First-principles data

1. HNEtMe adsorbed on β-Si3N4(0001) with 6.0 NH2 and 6.0 NH per nm², molecular adsorption, coverage 0.67 nm⁻²: rev-vdW-DF2//r2SCAN+rVV10 (remark: not checked against measurements) Ead (negative values indicate attraction to the surface) -0.40 eV
2. O-doped rock-salt (Fm3̄m) Al₀.₈₃Sc₀.₁₇N with 6.25% O on the anion sublattice and 2.08% charge-compensating vacancies on the cation sublattice, zero pressure, one Al₃₉Sc₈N₄₅O₃ SQS: PBEsol (remark: the same calculation in r2SCAN+rVV10 missed its lab check) energy referenced to the wurtzite polymorph 104.4 meV per formula unit
3. C₂H₅(a) → CH₃(a) + CH₂(a), CoSi(100), Co/Si termination: RPBE//rev-vdW-DF2 ETS − EIS, with the adsorbed reactant as initial state 1.38 eV
4. Sn at the Σ5 (310)[001] symmetric tilt grain boundary in bcc Mo, solute coverage 1.27 atoms/nm²: RPBE (remark: the same calculation in r2SCAN missed its lab check) lowest segregation energy E_seg,min with respect to the most stable solute site in bulk Mo (negative if bound) -0.67 eV
5. the gas-phase protolysis IrCl3 + HI → IrCl2I + HCl: CCSD(T)//ωB97X-D3(BJ) (remark: the same calculation in ωB97M-V missed its lab check on transition metals' reaction enthalpies; strong spin-orbit coupling is left out) ΔH_rxn at 298 K -61.6 kJ mol⁻¹
6. ZrO₂:Sc (Pca2₁, 6.25% cation-site substitution, 1.56% of O sites vacant for charge balance), -3% biaxially strained (111) film, disorder represented by a single Zr₃₀Sc₂O₆₃ SQS, concerted polarization flip along the tetragonal pathway: PBEsol (remark: the same calculation in r2SCAN+rVV10 missed its lab check; real films switch at far lower fields) ideal coercive field from the steepest point of the switching energy profile, forward 7.0 MV/cm, intrinsic coercive field from the maximum slope of the switching path, backward 9.1 MV/cm
7. underdense amorphous InGaZnO₄ of density 5.53 g/cm³, Ga atom (bonded to 5 O; 2.65 Å from the defect) at an O vacancy holding two H (charge +2; as one H on metal and a hydroxyl; the missing O was bonded to 1 Ga and 2 Zn; nearest metals Ga at 2.1 Å, Zn at 2.2 Å, Zn at 2.5 Å, Zn at 3.3 Å and Ga at 3.9 Å): r2SCAN (remark: such values missed their lab check; a learned potential made the glass) NQCC C_Q for Ga-71 16.9 MHz, quadrupole asymmetry parameter η 0.55
8. InGaZnO4 (R3m) with Y on 25% of the Zn sites (3.1×10²¹ cm⁻³), crystal with Ga and Zn in separate layers, periodic array of neutral dopants, at the undoped r2SCAN lattice, no spin-orbit coupling: r2SCAN (remark: not checked against measurements) energy shift of the bottom of the conduction band on doping, with the cores of the host atoms lined up 0.001 eV, CBM spectral weight 92 %, atom-projected weight of Y at the conduction band edge EC 2.9 %
9. the reaction Ru(dmpd)2* + O* → Ru(dmpd)* + CH3C(CH2)CHC(CH2)(CH3)O* on Ru(10-15), dmpd: 2,4-dimethylpentadienyl: RPBE//rev-vdW-DF2 (remark: a much lower path may exist; only an estimate, as no saddle converged) activation energy Ea (reference: reactants adsorbed separately) 2.20 eV
10. Si(001)-2x1:H containing one P atom in the subsurface position right below the reaction site, reaction Si3H8(g) + H* → SiH3* + Si2H6(g) (exchange with a surface group; the molecule's Si atom gives one of its own H atoms to the leaving group, and takes the surface's) at a surface Si atom, 2.36 nm² simulation cell: transition-state theory on RPBE//r2SCAN+rVV10 (remark: not checked against measurements; its electronic state is in doubt; other bonds change too) lg(r/s⁻¹) per free surface site, gas → TS, 1 Torr, 400 °C -12.0, lg(r/s⁻¹) per free surface site, gas → TS, 1 Torr, 600 °C -8.7, lg(r/s⁻¹) per free surface site, gas → TS, 1 Torr, 800 °C -6.5, lg(r/s⁻¹) per free surface site, gas → TS, 1 Torr, 1000 °C -5.0
11. interstitial O at the coincidence interface of Al3Sc(111) with O-terminated α-quartz SiO2(0001), 1 solute per 0.87 nm², 3:4 surface unit cell match, twist angle 30°, SiO₂ strain 1.7% and 1.7%: RPBE (remark: not checked against measurements; an idealized interface, with no sites tried inside the SiO2; the partner has distorted; a lower structure may exist) ground-state-site segregation energy from an interstitial site in bulk Al₃Sc (negative if energetically favourable) -1.99 eV
12. perovskite-type SrTiO₃ with 2 Y and 1 vacancy, both on the Sr sublattice, per 8 formula units, lowest-energy configuration found, zero stress, space group Pmm2: PBEsol (remark: not checked against measurements) wavenumber of the lowest-lying optic mode at the Brillouin-zone centre (39-atom cell, no LO–TO splitting) 54 cm⁻¹, Gamma-point frequency of the top optical branch (39-atom cell, nonanalytic term omitted) 818 cm⁻¹
13. a shorted capacitor of wurtzite Al0.67Sc0.33N (0001) between B-ended ZrB2(0001) electrodes, 8 cation planes thick, ordered alloy with zigzag chains of the rarer cation, AlB2-type ZrB2 strained to fit the film, abrupt single-domain model: RPBE on r2SCAN+rVV10 geometries (remark: not checked against measurements) Ez in the film (+z along the out-of-plane polarization) 5.9 MV/cm
14. Si₂H₆ on the bare rhodium (111) surface, coverage 1.01 per nm², reacted: split into Si2H2 (on Rh) and 4 × H (on Rh), 4 Si-H bonds opened: r2SCAN+rVV10 (remark: this method missed its lab check) reactive chemisorption energy, gas-phase reference (negative = exothermic) -6.60 eV
15. gas-phase dissociation InHEt2 → InEt2 + H: ωB97M-V//ωB97X-D3(BJ) (remark: not checked against measurements) D_0 3.02 eV
16. V_O in amorphous In-Zn-O (In:Zn = 1:1 at. ratio), Fermi energy at EC, chemical potential set by ½O₂: DD-PBE0 (remark: a learned potential made the glass; not checked against measurements) σ over samples of min E_f + Em (long-range), charge +2 0.27 eV
17. gas-phase reaction Al(CH3CH(CH2)CH3)2I → AlH(CH3CH(CH2)CH3)I + CH3C(CH2)CH3: ωB97M(2)//PBE0-D3(BJ) (remark: the same calculation in ωB97M-V missed its lab check) enthalpy of reaction at 298 K 112.6 kJ mol⁻¹
18. the aqueous cleavage of the Si-N bond of Si(NH2)2(OH)-NHSiH3 (a cluster model of silicon nitride) by water (helped by acetic acid), 3 further explicit waters, etchant at 1 mol/L, associative path: ωB97M-V/C-PCM//B3LYP-D4 (remark: this method missed its lab check) ΔG(separated reactants → product complex) at 25 °C -65.1 kJ mol⁻¹
19. 4H-carborundum (No. 186), Hᵢ center, 4H polytype, charge 0, spin 1/2, about C3v symmetry, nucleus: Si with 4 C at 1.89 to 1.91 Å and 1 H at 1.94 Å, 1.94 Å from the atom with the most spin, mean of 3 alike: DD-PBE0 on HSE06 geometries (remark: this charge is never the stable one; the isotropic part lacks core polarization) isotropic ²⁹Si hyperfine parameter A_iso -34.2 MHz, ²⁹Si anisotropic hyperfine parameter b (with A∥ = a + 2b) 0.52 MHz
20. amorphous Al2O3 with 7.2 OH per nm², reaction BCl3 → BCl2* + Cl*, 1.11 nm² cell: HSE06-D3(BJ)//r2SCAN+rVV10 (remark: r2SCAN+rVV10 missed its lab check on barriers; one patch of a glass that a learned potential made; other bonds change too; the slab has a lower form) transition-state energy referenced to the reactants at infinite separation -1.51 eV
21. TiCl2 (R3m): optB88-vdW//rev-vdW-DF2 (remark: not checked against measurements) harmonic-phonon reaction enthalpy for formation from solid Ti and Cl₂ gas (298 K, 1 bar) -1.773 eV/atom
22. Fd-3m diamond doped to a level of 2.8×10²¹/cm³ by replacing 1.56% of its C with B, without spin-orbit coupling, periodic arrangement of neutral dopant atoms, undoped bulk r2SCAN cell dimensions: TASK on r2SCAN geometries (remark: not checked against measurements) rigid-band Fermi energy measured downward from the valence band edge of the dopant-free host at matched hole density 0.597 eV, DOS at the Fermi level in the rigid-band approximation (undoped host, same hole density) 7.3e+21 per eV per cm³
23. LiAg₂Al (No. 225): r2SCAN + SOC (remark: not checked against measurements) EPC constant λ 0.301, transport lambda from the Eliashberg transport spectral function, 2∫α²_trF(ω)/ω dω 0.313, logarithmic mean phonon energy, ω_log 15.5 meV
24. bare copper(111), reaction RuO4 → RuO3* + O* at a full inhibitor layer of diethyl sulfide (bound by Et2S → C4H9S* + ½ H2; 2.7 per nm²), less one molecule per cell,, 1.48 nm² supercell, gas pressure 10 Pa: transition-state theory on rev-vdW-DF2//r2SCAN+rVV10 (remark: not checked against measurements; its electronic state is in doubt; with estimated vibrations) activation energy for reaction out of the adsorbed state from the Arrhenius equation at 250 °C 0.86 eV, log10[k(250 °C)/s⁻¹] for the adsorbed precursor state reacting 4.9, log10(k_rev/s⁻¹) at 250 °C 9.8, log10 of the site-normalized forward reaction rate in s⁻¹ at 250 °C, treating the reaction as irreversible 4.2
25. clean NiSi(010) slab (Miller indices referred to the Pnma cell with b shortest), F atom (bonded to Si of the surface; one of 3 alike) of reacted ClF3 (split into Cl (on Si) and 3 × F (on Si)), surface coverage 0.89 nm⁻²: r2SCAN on r2SCAN+rVV10 geometries (remark: the thin slab distorts; the surface is metastable, as it has a lower form; other products may be lower) Bader charge on F in the ground state -0.85 e, final-state partial charge on F from Bader analysis, including the charge of the core hole -0.07 e, number of electrons gained by the adsorbate on core-hole formation from Bader analysis, which overestimates the charge transfer 0.29
26. amorphous SiO2 with 4.1 OH per nm², dicarbonyl(methylcyclopentadienyl)(nitrosyl)molybdenum adsorbed, 1.45 nm² cell: rev-vdW-DF2//r2SCAN+rVV10 (remark: not checked against measurements; one patch of a glass that a learned potential made; the slab has a lower form) non-dissociative adsorption energy (negative if bound) -1.04 eV
27. tungsten silicide (WSi₂) (No. 139), C11b structure, uniaxial strain perpendicular to (001), in-plane lattice parameters fixed: PBEsol (remark: not checked against measurements; in r2SCAN an instability sets in before the peak) uniaxial-strain ideal strength σ_ideal at the first Cauchy stress maximum 38.3 GPa, engineering tensile strain at peak stress 18 %
28. the reaction AlHI2* → AlHI* + I* on Al/Co-terminated CoAl(110): rev-vdW-DF2 (remark: this method missed its lab check; an adsorbate has partly split; the barrier may be too low, as DFT didn't follow the whole path) ETS − EIS, with the adsorbed reactant as initial state 0.21 eV
29. the Σ17 (530)[001] symmetric tilt grain boundary in C11b MoSi2: r2SCAN largest cavity radius, center to nearest nucleus 2.14 Å
30. gaseous IF6, name: iodine hexafluoride: ωB97M-V//ωB97X-D3(BJ) F 2p character of the vertically ionized orbital 66 %, I 5s character of the vertically ionized orbital 32 %, √⟨r²⟩ of the orbital emptied upon vertical ionization 1.8 Å
31. gas-phase dissociative ionization e⁻ + Ni(OH)(Me-amd) → Ni(OH) + Me-amd⁺ (rearranged) + 2 e⁻, Me-amd: N,N'-dimethylacetamidinato: PBE0-D3(BJ)//ωB97X-D3(BJ) (remark: not checked against measurements) 0 K thermochemical limit for the reaction 11.85 eV
32. gaseous RuF3(OH)⁺, doublet, cation of: trifluoro(hydroxo)ruthenium: B2GP-PLYP-D3(BJ)//ωB97X-D3(BJ) electronic spin-state splitting E_quartet − E_doublet 0.33 eV